Computed values

monoclinic Cu₂SiS₃ | r²SCAN | volume 17.4 Å³ per atom
KCuZrSe₃ in Cmcm, free holes | r2SCAN + SOC (remark: The undoped crystal's own electrons and holes change the coefficient by 10 μV/K or more up to 10¹⁹ per cm³ at 600 K and up to 10¹⁹ at 900 K, and the second set's often at heavier doping and lower temperature too. Those values hang on the gap, and on giving electrons and holes the same relaxation time. r2SCAN usually makes a gap too narrow. HSE06 gives these bands a gap of 0.96 eV) | Seebeck coefficient at 300 K (doping 1e+18 per cm³) 473 μV/K | Seebeck coefficient at 300 K (doping 1e+19 per cm³) 279 μV/K | Seebeck coefficient at 300 K (doping 1e+20 per cm³) 107 μV/K | Seebeck coefficient at 300 K (doping 1e+21 per cm³) 30 μV/K
Sb₄Te₃Se₃ in Cm, conduction electrons | r2SCAN + SOC (remark: The undoped crystal's own electrons and holes change the coefficient by 10 μV/K or more up to 10¹⁸ per cm³ at 300 K, up to 10¹⁹ at 600 K and up to 10¹⁹ at 900 K, and the second set's often at heavier doping and lower temperature too. Those values, of which some even have their sign reversed, hang on the gap, and on giving electrons and holes the same relaxation time. r2SCAN usually makes a gap too narrow. HSE06 gives these bands a gap of 0.06 eV) | Seebeck coefficient at 300 K (doping 1e+18 per cm³) -101 μV/K | Seebeck coefficient at 300 K (doping 1e+19 per cm³) -98 μV/K | Seebeck coefficient at 300 K (doping 1e+20 per cm³) -58 μV/K
Be₃P₂ in P4₂/nmc | r²SCAN (remark: without LO-TO splitting) | highest zone-center phonon 655 cm⁻¹
ZrSnTe₄ in Cmc2₁ | r2SCAN+rVV10 and r2SCAN | elastic constant (C11) 81.4 GPa | elastic constant (C12) 13.9 GPa | elastic constant (C13) 13.2 GPa | elastic constant (C22) 27.8 GPa | elastic constant (C23) 13.8 GPa | elastic constant (C33) 61.8 GPa
HfZrON2 in I4mm, holes | r2SCAN + SOC | Seebeck coefficient at 600 K (doping 1e+18 per cm³) 743 μV/K | Seebeck coefficient at 600 K (doping 1e+19 per cm³) 545 μV/K | Seebeck coefficient at 600 K (doping 1e+20 per cm³) 347 μV/K | Seebeck coefficient at 600 K (doping 1e+21 per cm³) 151 μV/K
epsilon-InSe in P-6m2 | r²SCAN | Frohlich binding (hole) 15 meV | Frohlich binding (electron) 7 meV
BaCo₂(PO₄)₂ in R-3 | r2SCAN+U | rms displacement along one axis at 298 K (Ba) 0.097 Å | rms displacement along one axis at 298 K (Co) 0.077 Å | rms displacement along one axis at 298 K (P) 0.068 Å | rms displacement along one axis at 298 K (O) 0.088 Å
A-type Eu₂O₃, calculated at 600 K | r²SCAN | median free path (heat carriers) 8.9 nm | median speed (heat carriers) 2.9 km/s | median lifetime (heat carriers) 3.2 ps
corundum-type In2O3 in R-3c | r²SCAN | highest phonon frequency 611 cm-1 | mean phonon frequency 325 cm-1 | Debye temperature of the mean phonon frequency 623 K | widest phonon gap 0 cm-1 | zero point energy 60.4 meV/atom | isochoric specific heat at 298 K 0.358 J/(g K)
BaMn(BO₃)₂ in R-3, calculated at 300 K | r2SCAN+U | median speed (heat carriers along the best direction) 2.6 km/s | median lifetime (heat carriers along the best direction) 9.1 ps
SrAg2GeSeS3 in P1, electrons | r2SCAN + SOC (remark: The undoped crystal's own electrons and holes change the coefficient by 10 μV/K or more up to 10¹⁸ per cm³ at 900 K, and the second set's often at heavier doping and lower temperature too. Those values hang on the gap, and on giving electrons and holes the same relaxation time. r2SCAN usually makes a gap too narrow. HSE06 gives these bands a gap of 1.25 eV) | Seebeck coefficient at 900 K (doping 1e+18 per cm³) -434 μV/K | Seebeck coefficient at 900 K (doping 1e+19 per cm³) -346 μV/K | Seebeck coefficient at 900 K (doping 1e+20 per cm³) -183 μV/K | Seebeck coefficient at 900 K (doping 1e+21 per cm³) -85 μV/K
wurtzite-stannite Cu₂MgSiS₄, conduction electrons | r2SCAN + SOC | Seebeck coefficient at 300 K (doping 1e+18 per cm³) -339 μV/K | Seebeck coefficient at 300 K (doping 1e+19 per cm³) -166 μV/K | Seebeck coefficient at 300 K (doping 1e+20 per cm³) -121 μV/K | Seebeck coefficient at 300 K (doping 1e+21 per cm³) -58 μV/K
K₂IrCl₅·H₂O in Pnma | r²SCAN | rms displacement along one axis at 298 K (K) 0.186 Å | rms displacement along one axis at 298 K (Ir) 0.121 Å | rms displacement along one axis at 298 K (O) 0.152 Å | rms displacement along one axis at 298 K (H) 0.203 Å | rms displacement along one axis at 298 K (Cl) 0.164 Å
CaZn2As2 in P-3m1 | r²SCAN | band gap's slope at 300 K (by thermal expansion) -0.07 meV/K | band gap's zero point shift (by thermal expansion) -13 meV | band gap's shift at 300 K (by thermal expansion) -25 meV
HfS2 in Fd-3m, holes | r2SCAN + SOC (remark: The undoped crystal's own electrons and holes change the coefficient by 10 μV/K or more up to 10¹⁸ per cm³ at 900 K, and the second set's often at heavier doping and lower temperature too. Those values hang on the gap, and on giving electrons and holes the same relaxation time. r2SCAN usually makes a gap too narrow. HSE06 gives these bands a gap of 1.37 eV) | Seebeck coefficient at 600 K (doping 1e+18 per cm³) 654 μV/K | Seebeck coefficient at 600 K (doping 1e+19 per cm³) 458 μV/K | Seebeck coefficient at 600 K (doping 1e+20 per cm³) 268 μV/K | Seebeck coefficient at 600 K (doping 1e+21 per cm³) 122 μV/K